Simulation summary

KICl₂ (#166), neutral iodine-on-chlorine antisite (ICl), 28-atom supercell | HSE06 | mean outward displacement of first-shell atoms from the defect site 0.322 Å | displacement d_max of the most displaced host atom 0.423 Å
TiNbNi₂Zn₂, thin (101̄0)-oriented layer, ≈15 Å thick, Ni → Pt substitution at the outermost Ni sites | HSE06 | electronic density of states near the Fermi level (within about 0.2 eV) 0.481 states/eV per atom
(100) HfRhPtIn surface (#119), t_film = 4.2 Å | r²SCAN | work function Φ 4.19 eV
CaGe2O5 (P-1), Mn substituting for Ge (site 3 of 3), 1 in 8 | r2SCAN+rVV10 (remark: doubtful: it includes the strain energy of another functional's geometry) | energy of substitution 0.79 eV
(010) ordered GaP₀.₄As₀.₂Sb₀.₄ surface (#44), t_film = 8.1 Å | HSE06 | E_vac − E_CBM 3.85 eV
Sn2HgSeTe2 (C2) | r²SCAN | average volume per atom 29.6 Å3/atom
MoIr₆Rh (#187), neutral rhodium-on-iridium antisite (RhIr) (site 1 of 2), 24-site supercell, all Δμ = 0 relative to the elemental phases | optB88-vdW (remark: doubtful: it includes the strain energy of another functional's geometry) | formation enthalpy -0.06 eV
NbWS2Se2 (P3m1) | rVV10 | electronic density of states near the Fermi level (within about 0.4 eV) 0.399 states/eV per atom
(010) RbSr₂TaO₅ surface (#71), t_film = 12.5 Å | r²SCAN | calculated band gap 2.47 eV
Ta₂Ti₅WMo₄ (#139) | HSE06 | calculated band gap 0.00 eV
SrMn2F6 (C2/m), (010) surface, 4.1 Å film | PBEsol (remark: not the ground state) | E_vac − E_CBM 2.73 eV
(001) ScSi surface (#62), t_film = 7.9 Å | LDA (remark: doubtful: it includes the strain energy of another functional's geometry) | surface formation energy 2.04 J/m^2
(101̄0) PdNi₂Au₃Sn₆ surface (#164), t_film = 7.1 Å | HSEsol | electronic density of states near the Fermi level (within about 0.2 eV) 0.443 states/eV per atom
Ga₂SiO (#43) | HSE06 | calculated band gap 0.41 eV
(010) GaAl₂B₂N₅ surface (#44), t_film = 14.3 Å | MACE-MPA-0 (machine-learned potential) | surface formation energy 2.44 J/m^2
LiTl₂TiCl₆, thin (101̄0)-oriented layer, ~12 Å thick, indexed on the ordered crystal's axes, outermost Cl replaced by F | PBEsol (remark: doubtful: the result may have an error that comes from the set-up or the analysis) | largest local spin magnetic moment μ_spin 0.664 μ_B
(010) TaNb₂Mo₃ surface (#65), t_film = 4.6 Å | HISS+SOC | electronic density of states near the Fermi level (within about 0.2 eV) 0.893 states/eV per atom
(101) Fe₈Si surface (#139), t_film = 9.3 Å | HSE06 | work function Φ 3.92 eV
(111) Ni₆BSn₂ surface (#225), t_film = 13.0 Å | HSE06 | electronic density of states near the Fermi level (within about 0.2 eV) 0.435 states/eV per atom
HgGeSe (Pmn21) | PBEsol | average volume per atom 24.7 Å3/atom
MgTiPt6 (P4/mmm), W substituting for Ti, 1 in 4 | HSE06 | electronic density of states near the Fermi level (within about 0.4 eV) 0.429 states/eV per atom
ordered Hf₀.₂₅Zr₀.₇₅Se₃ (#8) | rev-vdW-DF2 (remark: doubtful: it includes the strain energy of another functional's geometry) | HfSe₃–ZrSe₃ mixing energy (P21/m endmembers as reference) -0.026 meV atom⁻¹
(112̄0) Cs₃F₂Cl surface (#164), t_film = 11.0 Å | PET-MAD-S 1.6 (machine-learned potential) | surface formation energy 0.26 J/m^2
Chevrel-phase YMo₆Se₈, neutral molybdenum vacancy (VMo), 30-site supercell, all Δμ = 0 relative to the elemental phases | HSE06 (remark: doubtful: it includes the strain energy of another functional's geometry) | formation enthalpy 2.52 eV